Simulation summary

We ran LAK ΔSCF on r2SCAN geometries on a Ga atom (neighbours O at 1.85, 1.91 and 1.94 Å; H at 1.58 Å; nearest metal Ga at 2.69 Å; 1.58 Å from the defect) at interstitial H (charge -1; as H on metal; nearest metals Ga at 1.6 Å, Ga at 2.1 Å, Ga at 2.8 Å, Ga at 2.8 Å and Ga at 3.5 Å) in amorphous-phase Ga₂O₃ (remark: not checked against measurements; a learned potential made the glass; usually not the lowest form at this charge; without the cell's charged background, about 0.2 eV higher per unit of positive charge) and found that its core-level Ga 2p binding-energy shift (relative to its element's mean in the defect-free film) is -0.08 eV. We ran r2SCAN ΔSCF on HSE06 geometries on a Ga atom (bonded to 6 O at 1.94 to 2.08 Å; 7.0 Å into the β-Ga2O3 from the interface) in a stack of β-phase Ga₂O₃(-201) with an amorphous Al₂O₃ overlayer (remark: atoms' shifts narrowly missed their lab check; one small model of the interface; the glass has partly ordered) and found that its core-level Ga 2p binding-energy shift (relative to the mean line inside the β-Ga2O3) is -0.07 eV. We ran HSE06 ΔSCF on r2SCAN geometries on a Ga atom (neighbours O at 1.82, 1.86 and 1.94 Å; H at 1.62 Å; nearest metal Ga at 2.94 Å; 1.62 Å from the defect) at interstitial H (charge -1; as H on metal; nearest metals Ga at 1.6 Å, Zn at 1.8 Å, Ga at 3.0 Å, Zn at 3.2 Å and Ga at 3.3 Å) in low-density amorphous InGaZnO₄ (5.24 g/cm³) (remark: not checked against measurements; a learned potential made the glass; usually not the lowest form at this charge; without the cell's charged background, about 0.2 eV higher per unit of positive charge) and found that its core-level Ga 2p binding-energy shift (relative to its element's mean in the defect-free film) is 0.00 eV. When a Ga atom (with a share of the trapped electrons; neighbours O at 1.84, 1.87 and 1.93 Å; nearest metal Ga at 2.37 Å; 5.21 Å from the defect) at an O vacancy holding one H (charge -1; as H on metal; the missing O was bonded to 1 Ga and 3 Zn; nearest metals Ga at 1.8 Å, Zn at 1.9 Å, Zn at 2.2 Å, Zn at 2.6 Å and Zn at 3.3 Å) in amorphous oxide with a metal composition of In:Ga:Zn = 1:3:6 is calculated with HSE06 ΔSCF on r2SCAN geometries (remark: not checked against measurements; a learned potential made the glass; metals trap two of the electrons, and in HSE06 such forms are almost never as stable as charge +1; without the cell's charged background, about 0.2 eV higher per unit of positive charge), the core-level Ga 2p binding-energy shift (relative to its element's mean in the defect-free film) is -0.60 eV. When a Ga atom (neighbours O at 1.80, 1.84 and 1.91 Å; H at 1.65 Å; nearest metal Zn at 3.15 Å; 1.65 Å from the defect) at an O vacancy holding one H (charge -1; as H on metal; the missing O was bonded to 2 In, 1 Ga and 1 Zn; nearest metals Ga at 2.0 Å, In at 2.2 Å, In at 2.2 Å, Zn at 2.3 Å and In at 3.4 Å) in amorphous oxide with a metal composition of In:Ga:Zn = 5:1:3 is calculated with HSE06 ΔSCF on r2SCAN geometries (remark: not checked against measurements; a learned potential made the glass; it may ionize in a larger cell; metals trap two of the electrons, and in HSE06 such forms are almost never as stable as charge +1; without the cell's charged background, about 0.2 eV higher per unit of positive charge), the core-level Ga 2p binding-energy shift (relative to its element's mean in the defect-free film) is -0.24 eV. We ran HSE06 ΔSCF on r2SCAN geometries on a Ga atom (neighbours O at 1.83, 1.89 and 1.93 Å; H at 1.55 Å; nearest metal Ga at 3.11 Å; 1.55 Å from the defect) at an O vacancy holding one H (charge -1; as H on metal; the missing O was bonded to 3 Ga; nearest metals Ga at 1.4 Å, In at 2.1 Å, Zn at 2.4 Å, Ga at 3.3 Å and Ga at 3.4 Å) in amorphous oxide with a metal composition of In:Ga:Zn = 1:3:2 (remark: not checked against measurements; a learned potential made the glass; metals trap two of the electrons, and in HSE06 such forms are almost never as stable as charge +1; without the cell's charged background, about 0.2 eV higher per unit of positive charge) and found that its core-level Ga 2p binding-energy shift (relative to its element's mean in the defect-free film) is -0.27 eV. We ran HSE06 ΔSCF on r2SCAN geometries on a Ga atom (with a share of the trapped electrons; neighbours O at 1.90, 1.92 and 1.94 Å; nearest metal Ga at 2.42 Å; 1.83 Å from the defect) at an O vacancy (charge 0; the missing O was bonded to 4 Ga; nearest metals Ga at 1.8 Å, Ga at 2.1 Å, Ga at 2.3 Å, Ga at 2.3 Å and Ga at 3.2 Å) in amorphous indium gallium oxide with an atomic In:Ga ratio of 1:2 (remark: not checked against measurements; a learned potential made the glass) and found that its core-level Ga 2p binding-energy shift (relative to its element's mean in the defect-free film) is -0.11 eV. We ran r2SCAN ΔSCF on Na on Ga's site in zinc-blende GaAs [F-43m] (charge -2, atom: Ga with 4 As at 2.39 to 2.48 Å, 4.0 Å from the defect) (remark: such values missed their lab check, which had only other elements; one k-point can split like atoms by about 0.3 eV) and found that its core-level Ga 2p binding-energy shift (relative to the perfect crystal) is -0.54 eV, its initial-state part of the Ga 2p shift (relative to the perfect crystal) is -0.54 eV and its final-state (screening) part of the Ga 2p shift (relative to the perfect crystal) is 0.00 eV.